Calculated properties

Nd2FeO4 (I4/mmm, #139) by PBEsol+U (remark: doubtful) -> density of states within about 0.2 eV of the Fermi energy 0.483 states/eV per atom, degree of spin polarisation around EF 11.13 %
HfSiCSn (P3m1, #156) by PBE -> N(EF) 0.675 states/eV per atom
La8Ni2V2O17 (C2) by PBE+U -> volume per atom 13.8 Å³/atom
In2GeSiO7 (Cm, #8) by PBE0@PBE -> computed band-gap energy 4.96 eV
cesium bromide (F-43m, #216) by PBEsol -> formation energy -1.81 eV per atom [experiment: CsBr (Pm-3m): formation enthalpy -405.4 kJ/mol (298.15 K)]
WMoN2 (P3m1, #156), +3% isotropic strain within the (10-10) plane by PBE -> cell length c 6.542 Å, mass density 10.51 g/cm³, average nearest-neighbour interatomic distance 2.050 Å, shortest W–neighbor distance in the first coordination shell 2.036 Å, longest W bond length in the first coordination shell 2.097 Å, strain perpendicular to the (10-10) plane -3.273 %
ZrPtS4 (P2/m, #10), -0.75% isotropic strain within the (100) plane by rev-vdW-DF2 -> computed band-gap energy 0.56 eV
rock-salt lithium hydride, +2% isotropic strain within the (001) plane by PBEsol -> strain-induced change in total energy 1.335 meV/atom, mean in-plane normal stress in the tension-positive convention 1.804 GPa